DFT results

Formula	Space group	Case	Method	Remark	Result
4H-SiC	P63mc	B on Si's site next to Mg on Si's site, 4H polytype, charge -1, spin 1, on the quasi-cubic site of Si and the quasi-cubic site of Si, about C1 symmetry	PBEsol on HSE06 geometries	the ground state is unsure	integrated spin density summed over all B sites 0.01 electrons; integrated spin density summed over all C sites 1.76 electrons; integrated spin density summed over all Mg sites 0.09 electrons; integrated spin density summed over all Si sites 0.14 electrons
h-BN	-	(O(N)–O(N)) defect complex, lattice parameters fixed at measured values, defect charge +1, total spin 1/2, approximate point group Cs	DD-PBE0 on HSE06 geometries	-	integrated spin density summed over all B sites 0.79 electrons; integrated spin density summed over all N sites 0.11 electrons; integrated spin density summed over all O sites 0.11 electrons
C	Fd-3m	(B(C)–Mg(C)) defect complex, Q = 0, S = 1/2, point group ~Cs	HSE	-	integrated spin density summed over all B sites 0.00 electrons; integrated spin density summed over all C sites 0.94 electrons; integrated spin density summed over all Mg sites 0.06 electrons
HfSiO4	I41/amd	B on Si's site next to P on Si's site, charge -1, spin 1/2, about C1 symmetry	r2SCAN on HSE06 geometries	this charge is never the stable one	integrated spin density summed over all B sites 0.00 electrons; integrated spin density summed over all Hf sites 0.05 electrons; integrated spin density summed over all O sites 0.46 electrons; integrated spin density summed over all P sites 0.48 electrons; integrated spin density summed over all Si sites 0.01 electrons